compound & symmetry & system & method & remark & magnetization M [μB per atom] \\
\hline
orthorhombic HfV$_{3}$N$_{4}$ & No. 65 & - & DFT-PBEsol & - & 0.14 \\
tetragonal Fe$_{2}$PtPd & No. 123 & - & WC & - & 1.64 \\
tetragonal Mn$_{2}$IrPd & No. 123 & - & DFT-PBE & not the ground state & 2.18 \\
monoclinic Zr$_{4}$Cr$_{3}$N$_{7}$ & No. 12 & -3% axial strain along [100] at fixed cross-section & DFT-PBEsol & - & 0.49 \\
monoclinic TlFe$_{3}$O$_{6}$ & No. 13 & - & PBE+U & - & 0.00 \\
rhombohedral V$_{4}$Co$_{11}$Si$_{5}$ & No. 166 & - & DFT-PBE & - & 0.75 \\
trigonal VReS4 & P-3m1, #164 & - & DFT-PBE & - & 0.09 \\
cubic MnFeCr$_{4}$S$_{8}$ & No. 216 & -3% axial strain along [110] at fixed cross-section & DFT-PBEsol & not the ground state & 1.40 \\